Crystal; Space group; System; Functional; Remark; Result; measured
rhombohedral ordered In0.5Ga0.5P; R3m; R3m-ordered, unlike-pair fraction 38%; DFT-PBEsol; -; formation energy -0.3 eV/atom; -
antiperovskite Sc3InN; Pm-3m; (111) plane strained biaxially by -1.2%; DFT (r2SCAN); -; "density of electronic states g(E) within roughly 0.2 eV on either side of the Fermi level 0.468 states/eV per atom; energy relative to the unstrained structure 4.554 meV atom⁻¹; avg. in-plane stress (+ = tension) -3.312 GPa"; -
rhombohedral Ag2 Cu1 Sn3; R-3c; -; hybrid DFT (HSE06); -; density of electronic states g(E) within roughly 0.4 eV on either side of the Fermi level 0.325 states/eV per atom; -
tetragonal Pd12 Ti2 V1; I4/m; -; DFT (r2SCAN); -; "crystallographic density Dx 10.58 g/cm^3; average nearest-neighbor distance ⟨dNN⟩ 2.741 Å; lattice parameter a 6.207 Å; unit-cell edge length c 11.60 Å; mean bond length between the Ti site and its 12 nearest neighbours 2.757 Å"; -
monoclinic S6 Se1 Ta2 Te1 Ti2; Cm; -; PET-OMAD-S (machine-learned potential); without LO-TO splitting; maximum zone-center phonon frequency (no LO-TO splitting) 370 cm-1; -
MgCdPbSnTe4; P2/m; -; MACE-MPA-0 (machine-learned potential); -; atomic volume 31 A^3/atom; -
KLiCdO2; C2/m; -; r2SCAN+rVV10; -; atomic volume 15 A^3/atom; -
AuIF6; R-3; -; DFT (r2SCAN); -; "harmonic mean of the directional hole effective masses 0.496 m0; ΔE relative to Immm 0.00 meV atom⁻¹"; -
monoclinic ordered Sn0.6Ge0.4; Cm; +3.6% shear, axes [100] and [010]; hybrid DFT (HSE06); -; density of electronic states g(E) within roughly 0.2 eV on either side of the Fermi level 0.371 states/eV per atom; -
monoclinic C8H18N2O4; C2/m; P = 4.5 GPa; PET-OMat-S+D3(BJ) (machine-learned potential); -; lowest zone-center optical phonon frequency (negative if imaginary) -47.60 cm-1; -
trigonal Fe5 Ge1; P-3m1; -; DFT-PBEsol; -; atomic volume 11 A^3/atom; -
orthorhombic Cr2 Fe1; Fmmm; -; DFT-PBEsol; -; "lattice parameter a 2.853 Å; lattice parameter b 3.894 Å; unit-cell edge length c 11.87 Å; crystallographic density Dx 8.048 g/cm^3; average nearest-neighbor distance ⟨dNN⟩ 2.414 Å; minimum nearest-neighbour distance for Fe 2.414 Å"; -
monoclinic NaHO; P21/m; -; DFT (r2SCAN); -; formation energy -1.4 eV/atom; NaHO (rhombic, Cmcm): formation enthalpy -425 kJ/mol (298 K)
cubic Au1 W3; Pm-3n; +1.6% strain applied along the [111] axis; hybrid DFT (HSE06); -; "energy relative to the unstrained structure -1.128 meV atom⁻¹; stress along the uniaxial loading direction (positive for tension) -0.501 GPa"; -
trigonal barium zincate (BaZnO2); P3121; -; DFT-PBEsol; -; electron band mass 0.37 m0; -
rhombohedral Al3 As6 In4 N1; R3m; keeping the Ga4Al3NAs6 lattice; TASK; -; computed bandgap energy 0.0 eV; -
monoclinic Cl1 Co1 Te1; C2/m; -; rVV10; -; atomic volume 22 A^3/atom; -
monoclinic Ni4 Pd5; C2/m; -; PET-OMat-S (machine-learned potential); -; atomic volume 13 A^3/atom; -
Pt3Au; Pm-3m; -; MACE-MPA-0 (machine-learned potential); -; lowest zone-center optical phonon frequency (negative if imaginary) 97.23 cm-1; -
orthorhombic Al2 Ga3 In1 N6; C222; -; DFT-PBEsol; -; "harmonic mean of the directional hole effective masses 0.425 m0; GH 95.63 GPa; Hill-averaged Young's modulus 244.1 GPa; VRH Poisson's ratio 0.277; empirical Vickers hardness estimate 14.44 GPa"; -
monoclinic Cs1 H2 O8 P2 Sc1; P21/c; +1.5% strain applied along the [100] axis; HSEsol+SOC; doubtful: the result may have an error that comes from the set-up or the analysis; electron band mass 1.58 m0; -
WCr2PtC; P4/mmm; -0.5% biaxial strain in the (001) plane; PBEsol+SOC; -; "density of electronic states g(E) within roughly 0.4 eV on either side of the Fermi level 0.920 states/eV per atom; max. atomic spin moment ms 1.159 μB; maximum on-site orbital magnetic moment (absolute value) 0.006 μB"; -
tetragonal ordered InP0.875Sb0.125; P-4m2; -; DFT (r2SCAN); -; electron band mass 0.06 m0; -
cubic Ag1 Hf1 Rh1 Sn1; F-43m; -; HISS; -; atomic volume 18 A^3/atom; -